First-principles data

Compound & System & Method & Remark & Result \\
\hline
a-InGaZnO₄ with 6.9 OH/nm² & reaction O-H* + O-MoF5* → (O)2MoF4* + HF (later ligand exchange; following O-H* + MoF6 → O-MoF5* + HF; the grafted Mo is bonded to one O and one OH of the surface), 1.16 nm² supercell & r²SCAN+rVV10 & one patch of a glass that a learned potential made & H-F distance at the transition state (a bond that the reaction forms) 1.25 Å; O-H distance at the transition state (a bond that the reaction breaks) 1.12 Å; Mo-F distance at the transition state (a bond that the reaction breaks) 2.30 Å; lower bound on the transition state's imaginary frequency 528 cm-1 \\
amorphous SiO2 with 4.1 OH per nm² & reaction O-H* + RuO4 → O-RuO3(OH)*, 1.45 nm² cell, gas at 10 Pa & transition-state theory on rev-vdW-DF2//r²SCAN+rVV10 & this method missed its lab check on sticking probabilities; one patch of a glass that a learned potential made; the slab has a lower form & Arrhenius activation energy of the reaction from the adsorbed state (250 °C) 1.06 eV; log10 of the rate constant of the reaction from the adsorbed state in s⁻¹ (250 °C) 0.8; log10 of the reverse rate constant in s⁻¹ (250 °C) 12.4; log10 of the forward rate per site in s⁻¹, ignoring the reverse reaction (250 °C) -6.4 \\